First-principles data

formula  symmetry  case  method  remark  result
gaseous SiHBrI2  -  name: bromodiiodosilane  binary-encounter-Bethe (BEB) theory on Hartree-Fock orbitals with an ωB97M-V threshold  this method missed its lab check  σ$_{max}$ (total electron-impact ionization) 17.1 Å²
Ru substituting for Si at the coherent interface of C54 TiSi2(001) with O-terminated α-quartz SiO2(0001)  -  one solute atom per 0.59 nm², matched at 1:1 surface cells, rotated by 0.1°, SiO2 strained by -2.9% and -3.4%, with a the shortest axis and c the longest  PBEsol  not checked against measurements; an idealized interface, with no sites tried inside the SiO2  solute binding energy at the most stable site relative to a substitutional site in bulk TiSi$_{2}$, negative if bound -1.83 eV
(2×2)-O_fcc/Ir(111) at θ_O = 0.25  -  O atom (in OS; bonded to S) of reacted SOCl2 (split into ClOS (on Ir and O) and Cl (on Ir)), 0.98 nm⁻² coverage  PBEsol ΔSCF on r²SCAN+rVV10 geometries  not checked against measurements; other products may be lower  BE(O 1s) + Φ(adsorbate-free surface) − BE(O 1s, O bonded to S in SOCl$_{2}$ gas) -2.65 eV
amorphous In-Ga-Zn oxide (In:Ga:Zn = 2:1:3)  -  O atom (neighbours Ga at 1.88 Å (which has 4 O), Zn at 2.07 Å (4 O), Zn at 2.10 Å (4 O), In at 2.17 Å (6 O)), defect-free, quenched sample 2, 1 eV broadening, energy scale calibrated to ZnO's measured peak  r²SCAN with a full core hole  not checked against measurements; a learned potential made the glass  X-ray absorption cross-section σ at O K-edge peak 1 of 4 1.16 Mb; X-ray absorption cross-section σ at the 2nd of 4 O K-edge peaks 1.14 Mb; σ$_{peak}$ (O K-edge XAS, peak 3 of 4) 0.85 Mb; maximum cross-section of the 4th of 4 peaks in the O K-edge absorption spectrum 0.36 Mb
amorphous Ga-Zn oxide (Ga:Zn = 2:1)  -  O atom (neighbours Ga at 1.83 Å (which has 4 O), Ga at 1.87 Å (4 O), Ga at 2.04 Å (5 O)), defect-free, quenched sample 1, 1 eV broadening, energy scale calibrated to ZnO's measured peak  r²SCAN with a full core hole  not checked against measurements; a learned potential made the glass  X-ray absorption cross-section σ at O K-edge peak 1 of 2 0.91 Mb; X-ray absorption cross-section σ at the 2nd of 2 O K-edge peaks 1.05 Mb
Ruddlesden-Popper Sr5Ti4O13 with 2 Sn for Ti in 2 formula units  -  lowest arrangement found, stress-free, space group Aea2  r²SCAN+rVV10  not checked against measurements; its symmetry isn't settled  effective coordination number (ECN) of titanium 6; maximum atomic displacement of Ti relative to its ideal position 0.13 angstrom; mean bond distance around Sn 2.035 angstrom; shortest Sn–ligand distance 2.017 angstrom; effective coordination number (ECN) of tin 6; maximum atomic displacement of Sn relative to its ideal position 0.01 angstrom
cubic RuSi  Pm$\bar{3}$m, no. 221  iridium diffusion via vacancies, Si-site substitutional–vacancy pair, vacancy also on the Si site  r2SCAN  -  Q$_{B}$(Ir, TS) from Bader charge analysis -0.65 e; magnetic moment of Ir at the transition state 0 Bohr magnetons; relaxation volume at the saddle point 0.5 Å³; shortest Ir-Si interatomic distance at the saddle point 2.48 angstrom; shortest Ir-Ru interatomic distance at the saddle point 2.57 angstrom
NH$_{2}$/H-terminated GaN(10$\bar{1}$0) (one NH$_{2}$ on each surface Ga, one H on each surface N)  -  band of the antisymmetric Si-C stretch of CH3 bonded to Si (mixed with the rock of CH3 bonded to Si; 2 modes per cell) at the reacting site after the step N-H* + SiMe3(NMe2) → N-SiMe3* + HNMe2, cell area 1.0 nm²  PBEsol  another conformer than in r2SCAN+rVV10; the product may have lower forms  mean bond length ⟨r⟩ of the stretching bonds 1.879 angstrom
the reaction CH3CH2OH* → CH2CH2OH* + H* on Mo(110) precovered with 3.6 PF3 per nm²  -  1.12 nm² cell  harmonic transition-state theory on RPBE//rev-vdW-DF2  any barrier to entering the layer is left out  log10 γ (reaction probability per gas-phase collision with the surface, no blocking by the layer, 300 °C) -10.3
gas-phase reaction Fe(OAc)2 → Fe(OAc) + OAc  -  -  CCSD(T)//PBE0-D3(BJ)  not checked against measurements; a ground state's spin is unsure; the program warned about an electronic state  BDE_298 485.0 kJ/mol
ZnO in the P63mc structure containing 5.9×10²⁰ vanadium impurities per cubic centimeter on 1.39% of the zinc lattice positions  -  periodic dopants in the neutral charge state, lattice vectors of the r2SCAN-relaxed undoped host, spin-orbit effects omitted  TASK on r²SCAN geometries  not checked against measurements  energy of the lowest majority-spin VBM-derived level relative to the undoped VBM -0.293 eV; weight of the valence band maximum (VBM) state in its lowest split level, majority spin 12 %; energy shift on doping of the second-lowest component of the split valence band maximum in the majority-spin channel 0.013 eV; VBM spectral weight in the second lowest of its split levels (majority spin) 82 %
monoclinic HfO$_{2}$  -  Mg$_{\mathrm{Hf}}$–W$_{\mathrm{Hf}}$ center, +1 charge state, S = 1/2, symmetry close to C1  r²SCAN on HSE06 geometries  this charge is never the stable one  combined contribution of all hafnium atoms to the net spin magnetisation -0.03 electrons; combined contribution of all magnesium atoms to the net spin magnetisation 0.00 electrons; combined contribution of all oxygen atoms to the net spin magnetisation 1.04 electrons; combined contribution of all tungsten atoms to the net spin magnetisation 0.00 electrons
α-Al$_{2}$O$_{3}$  R$\bar{3}$c, no. 167  Mo$_{\mathrm{Al}}$, charge +2, spin 1/2, about C1 symmetry, nucleus: Al with 6 O at 1.84 to 1.96 Å, 3.32 Å from the atom with the most spin  r²SCAN on HSE06 geometries  the isotropic part lacks core polarization  a$_{iso}$(²⁷Al) 17.5 MHz; ²⁷Al dipolar hyperfine coupling b (A$_{∥}$ = a$_{iso}$ + 2b) 1.61 MHz
gaseous Co(EtCp)(HCOO)  -  -  ωB97M-V//ωB97X-D3(BJ)  a ground state's spin is unsure  ground-state spin degeneracy 2S+1 4
monoclinic ZrO2  P21/c  Cd on Zr's site, net spin 0 μB at charge 0 and 1 μB at charge -1  HSE06  a lower electronic state was found; one charge is never the lowest (negative U); from an extrapolated curve; such values missed their lab check  ΔE$_{rel}$ at q = -1, initial geometry q = 0 4.10 eV
RhAl  Pm-3m  Y migration by the vacancy mechanism, on Rh's site, paired with a vacancy of Rh  r2SCAN  not checked against measurements; an upper bound; activation energies built on it missed their lab check  migration energy for three-dimensional diffusion 3.76 eV; highest saddle-point energy for solute jumps, relative to the most stable solute–vacancy pair 1.85 eV